atomic Cl adsorbed on Ni/Si-terminated NiSi(111) precovered with 1.3 iPr-amd per nm², 1.54 nm² cell, iPr-amd: N,N'-diisopropylacetamidinate | rev-vdW-DF2 | d(Cl_ads–Si_surf), shortest: 2.13 Å
SiH3Cl adsorbate on a tetragonal WSi2(112) slab with Si termination and a pre-existing O adlayer of 12.9 atoms nm⁻², in-plane cell area 1.24 nm² | rev-vdW-DF2 (remark: the surface itself rearranges; it may split as it lands; may include a further rebuilding of the surface) | d(Cl_ads–Si_surf), shortest: 2.71 Å | longest intra-adsorbate Si-H bond length: 1.49 Å | r(Si–Cl) within the adsorbate: 2.12 Å